First-principles data

- MoOCl$_4$ adsorbed at the a-SiO$_2$ surface with an F density of 4.1 per nm², molecular adsorbate, areal density 0.69 nm⁻²: rev-vdW-DF2//r2SCAN+rVV10 (remark: not checked against measurements; one small patch, and a learned potential made the glass; the surface is metastable, as it has a lower form; at best metastable, as a reacted form is lower in r2SCAN+rVV10) binding energy to the surface (negative if bound) -0.55 eV
- bare amorphous InGaZnO4, N atom (bonded to 2 C and Ti, and to Ga of the surface) of intact adsorbed Ti(NMe2)4, coverage 0.86 per nm²: HSE06 ΔSCF on r2SCAN+rVV10 geometries (remark: not checked against measurements; one small patch, and a learned potential made the glass; at best metastable, as a reacted form is lower) N 1s CLS vs. N bonded to 2 C and Ti in gaseous tetrakis(dimethylamido)titanium(IV) 1.28 eV